First-principles data

With EAM (force field), we obtain for Ni₃AgAl₄ [R3m, No. 160] a shear modulus (Hill average) of 31.35 GPa, a Young's modulus (Hill average) of 83.42 GPa, an elastic constant C11 of 142.7 GPa, an elastic constant C12 of 71.18 GPa, an elastic constant C13 of 57.43 GPa and an elastic constant C33 of 98.91 GPa.

Calculations on Mg₂Pt₆B [Fm3̄m, No. 225] with PET-OMat-S (machine-learned potential) yield a shear modulus (Hill average) of 58.13 GPa, a Young's modulus (Hill average) of 157.6 GPa, an elastic constant C11 of 246.2 GPa, an elastic constant C12 of 150.3 GPa, an elastic constant C44 of 66.12 GPa and a Poisson's ratio (Hill average) of 0.356.

With PET-OMat-S (machine-learned potential), we obtain for Sc₄AsTe₄ [C2/m, No. 12] a shear modulus (Hill average) of 33.71 GPa, a Young's modulus (Hill average) of 81.95 GPa, a Poisson's ratio (Hill average) of 0.216, a longitudinal speed of sound in a polycrystal of 4.187 km/s, a transverse speed of sound in a polycrystal of 2.521 km/s and an elastic Debye temperature of 278.0 K.

Calculations on Sc₄TiO₄Se₄ [C2/m, No. 12] with MACE-MPA-0 (machine-learned potential) yield a shear modulus (Hill average) of 36.27 GPa, a Young's modulus (Hill average) of 94.49 GPa, a Poisson's ratio (Hill average) of 0.303, a longitudinal speed of sound in a polycrystal of 5.272 km/s, a transverse speed of sound in a polycrystal of 2.805 km/s and an elastic Debye temperature of 364.1 K.

Calculations on Mg₃LuSc₂N₃O₃ [C2/m, No. 12] with hybrid DFT (HSE06) yield a shear modulus (Hill average) of 140.7 GPa, a Young's modulus (Hill average) of 335.5 GPa, an energy of mixing from MgScNO and MgLuNO in the P4/mmm structure of 9.988 meV/atom, a Poisson's ratio (Hill average) of 0.193, a longitudinal speed of sound in a polycrystal of 8.282 km/s and a transverse speed of sound in a polycrystal of 5.111 km/s.

With PET-OMat-S (machine-learned potential), we obtain for Sc₂FeAl₄Ge₂ [I4/mmm, No. 139] a shear modulus (Hill average) of 58.68 GPa, a Young's modulus (Hill average) of 145.0 GPa, an elastic constant C11 of 170.5 GPa, an elastic constant C12 of 44.46 GPa, an elastic constant C13 of 52.29 GPa and an elastic constant C33 of 184.2 GPa.

Calculations on SrIn₂SnO₆ [R3̄, No. 148] with DFT (PBEsol) yield a shear modulus (Hill average) of 48.46 GPa, a Young's modulus (Hill average) of 123.8 GPa, an elastic constant C11 of 226.3 GPa, an elastic constant C12 of 85.05 GPa and an elastic constant C13 of 39.76 GPa.

With PET-MAD-S 1.6 (machine-learned potential), we obtain for BaSrAg₆In [P3m1, No. 156] a shear modulus (Hill average) of 12.15 GPa, a Young's modulus (Hill average) of 33.70 GPa, a highest zone-centre vibration of the computed cell of 132.6 cm⁻¹, an energy of mixing from Sr2Ag6In and Ba2Ag6In in the P-3m1 structure of 5.022 meV/atom, a Poisson's ratio (Hill average) of 0.387 and a longitudinal speed of sound in a polycrystal of 2.953 km/s.